Simulation summary

derived from the RPA on formation and cohesion (on PBEsol's orbitals) run on KGaH4 (space group No. 62) finished: RPA-calculated energy of formation per atom of hydrogen = -0.32 eV